With r2SCAN+rVV10, we obtain for a full inhibitor layer of phenol (bound by phenol + OH* → C6H5O* + H2O) on amorphous Al2O3 with 7.2 OH per 100 Å² of surface (1.11 nm² supercell, coverage of 3.6 molecules/nm²) (remark: this method missed its lab check on layers' densities and losses; one patch of a glass that a learned potential made; the slab has a lower form) an average energy change of the reaction per molecule of -0.40 eV and a ΔE for re-adding the most weakly bound molecule to the layer of -0.29 eV. With rev-vdW-DF2//r2SCAN+rVV10, we obtain for a full inhibitor layer of aniline (bound by aniline → C6H6N* + H*, opening a bond of the surface) on H-terminated Si(100)-(2×1), one H per surface dimer atom (1.18 nm² supercell, coverage of 3.4 molecules/nm²) (remark: r2SCAN+rVV10 missed its lab check on layers' densities and losses; this layer may not form) an average energy change of the reaction per molecule of -0.55 eV and a ΔE for re-adding the most weakly bound molecule to the layer of -0.43 eV. With HSE06-D3(BJ)//r2SCAN+rVV10, we obtain for a full inhibitor layer of butylphosphonic acid (bound by BuPO3H2 + OH* → PC4H10O3* + H2O) on amorphous SiO2 with 4.1 OH per nm² (1.45 nm² cell, 3.4 molecules per nm²) (remark: r2SCAN+rVV10 missed its lab check on layers' densities and losses; one patch of a glass that a learned potential made; the reference surface relaxed to a lower form; the slab has a lower form) an average energy change of the reaction per molecule of -0.82 eV and a ΔE for re-adding the most weakly bound molecule to the layer of -0.77 eV. Calculations on a full inhibitor layer of (dimethylamino)trimethylsilane (bound by SiMe3(NMe2) → SiC3H9* + C2H6N*) on Ru(0001), with a quarter layer of O in hcp hollows (2×2) (1.76 nm² cell, 1.1 molecules per nm²) with RPBE//r2SCAN+rVV10 (remark: r2SCAN+rVV10 missed its lab check on layers' densities and losses) yield an average energy change of the reaction per molecule of 0.02 eV and a ΔE for re-adding the most weakly bound molecule to the layer of 0.22 eV. Calculations on a full inhibitor layer of butanethiol (bound by BuSH → C4H9S* + H*, opening a bond of the surface) on Si3N4 (amorphous, 4.3 F and 4.3 NH per nm² of surface) (1.16 nm² supercell, coverage of 1.7 molecules/nm²) with ωB97M-V//r2SCAN+rVV10 (remark: r2SCAN+rVV10 missed its lab check on layers' densities and losses; one patch of a glass that a learned potential made; sensitive to the site; the slab has a lower form; this layer may not form) yield an average energy change of the reaction per molecule of -1.39 eV and a ΔE for re-adding the most weakly bound molecule to the layer of -1.12 eV.